Calculated properties

optB88-vdW run on Pd2Y3Zn (#164), neutral Y vacancy (next to 4 Pd and 4 Zn), 36-atom supercell finished: density of states within about 0.4 eV of the Fermi energy = 0.727 states/eV per atom
BLYP run on AgIn3Zr5 (#193), neutral In antisite on the Ag site, 36-atom supercell finished: density of states within about 0.4 eV of the Fermi energy = 0.957 states/eV per atom
PBEsol run on Ag5Pt4 (#139) finished: density of states within about 0.4 eV of the Fermi energy = 0.709 states/eV per atom
HSE06 run on Ba2MgSr8 (#12) finished: density of states within about 0.4 eV of the Fermi energy = 1.175 states/eV per atom
HSE06 run on AgPd2Sc (#123), neutral Pd antisite on the Ag site, 32-atom supercell finished: density of states within about 0.4 eV of the Fermi energy = 0.108 states/eV per atom
LDA run on ordered Ta0.125Nb0.875 (#139), neutral interstitial N atom, 32-atom supercell finished: density of states within about 0.4 eV of the Fermi energy = 1.236 states/eV per atom
BEEF-vdW run on MnNbRuTi (#99), Re substituting for Mn, site fraction 1/8 finished: density of states within about 0.4 eV of the Fermi energy = 0.413 states/eV per atom
PBEsol run on AgAlPdPt (#99), neutral Pt antisite on the Al site, 32-atom supercell finished: density of states within about 0.4 eV of the Fermi energy = 0.295 states/eV per atom
r2SCAN+rVV10 run on Ba2Au4ZnGa3 (C222), Al substituting for Ga (4-fold site), 1 in 9 finished: density of states within about 0.4 eV of the Fermi energy = 0.505 states/eV per atom
PBEsol run on Ba2LaO4RuS2 (#139) (remark: not the ground state) finished: density of states within about 0.4 eV of the Fermi energy = 0.323 states/eV per atom, spin polarisation in the vicinity of the Fermi level = -23.98 %, largest local spin magnetic moment μ_spin = 1.300 μ_B
HSE06 run on C3Nb3TaV2 (#156) finished: density of states within about 0.4 eV of the Fermi energy = 0.307 states/eV per atom
PBEsol run on Al6NbW (#12), neutral Al vacancy (next to 8 Al, 3 Nb and 1 W), 24-atom supercell finished: density of states within about 0.4 eV of the Fermi energy = 0.268 states/eV per atom
HSE06 run on GaHf4N2Sn (#187), neutral interstitial O atom, 32-atom supercell finished: density of states within about 0.4 eV of the Fermi energy = 0.277 states/eV per atom
OFR2 run on Al2RhZr (#123) finished: density of states within about 0.4 eV of the Fermi energy = 0.568 states/eV per atom
HSE03 run on BiGa3 (#99), Si substituting for Ga (next to 4 Bi and 4 Ga), site fraction 1/24 finished: density of states within about 0.4 eV of the Fermi energy = 0.416 states/eV per atom
PBEsol run on Ni6SnY12 (#204), neutral Sn antisite on the Ni site, 38-atom supercell finished: density of states within about 0.4 eV of the Fermi energy = 0.828 states/eV per atom
PBEsol run on HfRu3C (Pm-3m), neutral Ru vacancy, 40-atom cell finished: density of states within about 0.4 eV of the Fermi energy = 0.363 states/eV per atom
WC run on CuGaPd6 (#123) finished: density of states within about 0.4 eV of the Fermi energy = 0.895 states/eV per atom
TM run on Y5Ge2O12 (C2/m) finished: density of states within about 0.4 eV of the Fermi energy = 0.650 states/eV per atom
r2SCAN run on Tb2NiAs2 (P63/mmc), Co substituting for Ni, 1 in 6 finished: density of states within about 0.4 eV of the Fermi energy = 0.607 states/eV per atom, spin polarisation in the vicinity of the Fermi level = -53.73 %, M_tot per cell = 73.46 μ_B, largest local spin magnetic moment μ_spin = 5.982 μ_B
r2SCAN+rVV10 run on K2O6SnTi (#99) finished: density of states within about 0.4 eV of the Fermi energy = 0.381 states/eV per atom, spin polarisation in the vicinity of the Fermi level = -81.85 %, largest local spin magnetic moment μ_spin = 0.512 μ_B
HSE06 run on YGa2Sb (P4/mmm), Ge substituting for Sb, 1 in 8 finished: density of states within about 0.4 eV of the Fermi energy = 0.330 states/eV per atom
HSE06 run on Ge2TaTi2 (#127) finished: density of states within about 0.4 eV of the Fermi energy = 0.359 states/eV per atom
HSE12 run on BaPt2Zn2 (#139), La substituting for Ba, site fraction 1/5 finished: density of states within about 0.4 eV of the Fermi energy = 0.289 states/eV per atom
rVV10 run on PSSe2Y4 (#10) finished: density of states within about 0.4 eV of the Fermi energy = 0.386 states/eV per atom
r2SCAN run on NiSi4Ti2Zr (#6), vanadium substituting for Zr, site fraction 1/4 (remark: doubtful: the average over energy may be far from the value at the Fermi level itself, and can even change the other way) finished: density of states within about 0.4 eV of the Fermi energy = 0.527 states/eV per atom
HSE06 run on SnGe5C2 (Cm), Al substituting for C (next to 2 Ge and 2 Sn), 1 in 8 finished: density of states within about 0.4 eV of the Fermi energy = 0.126 states/eV per atom
HISS run on Ba5BiGe2 (#140), neutral Ge vacancy, 32-atom supercell finished: density of states within about 0.4 eV of the Fermi energy = 0.437 states/eV per atom
PBEsol run on Ta4NiP (P4/mcc) finished: density of states within about 0.4 eV of the Fermi energy = 0.728 states/eV per atom
r2SCAN run on AlV3 (#123), Fe substituting for vanadium (9-fold site), site fraction 1/24 (remark: doubtful) finished: density of states within about 0.4 eV of the Fermi energy = 0.579 states/eV per atom, spin polarisation in the vicinity of the Fermi level = 4.17 %, M_tot per cell = 3.669 μ_B, largest local spin magnetic moment μ_spin = 2.441 μ_B
r2SCAN run on RuSiTi (#62), Ge substituting for Si, site fraction 1/8 finished: density of states within about 0.4 eV of the Fermi energy = 0.443 states/eV per atom
LDA run on Al3Co4Fe (#123), neutral Fe vacancy, 32-atom supercell finished: density of states within about 0.4 eV of the Fermi energy = 0.629 states/eV per atom, spin polarisation in the vicinity of the Fermi level = -4.90 %, M_tot per cell = 14.02 μ_B, largest local spin magnetic moment μ_spin = 2.692 μ_B